First-principles data

When non-crystalline Si0.56Mg0.25Sc0.19O1.655 is calculated with HSE06 (remark: a learned potential made the glass), the theoretical gap with tail states is 5.772 eV.
When non-crystalline MgSiTiOxNy (Mg:Si:Ti = 48:45:7, O:N = 88:12) is calculated with HSE06 (remark: a learned potential made the glass), the theoretical gap with tail states is 4.025 eV.
We ran HSE06 on non-crystalline SrSiTaOxNy (Sr:Si:Ta = 58:37:5, O:N = 66:34) (remark: a learned potential made the glass) and found that its theoretical gap with tail states is 3.403 eV.
When amorphous Si74Ta19Al7 oxynitride with 35% N is calculated with HSE06 (remark: a learned potential made the glass), the theoretical gap with tail states is 3.581 eV.
When non-crystalline SiYScOxNy (Si:Y:Sc = 53:37:10, O:N = 85:15) is calculated with r²SCAN (remark: a learned potential made the glass), the theoretical gap with tail states is 3.858 eV.
When non-crystalline SiYScOxNy (Si:Y:Sc = 82:13:5, O:N = 62:38) is calculated with HSE06 (remark: a learned potential made the glass), the theoretical gap with tail states is 4.388 eV.
We ran HSE06 on amorphous SiSrOx (Si:Sr = 58:42) (remark: a learned potential made the glass) and found that its theoretical gap with tail states is 5.271 eV.
We ran HSE06 on non-crystalline Al0.75Mg0.19Si0.06O1.435 (remark: a learned potential made the glass) and found that its theoretical gap with tail states is 5.046 eV.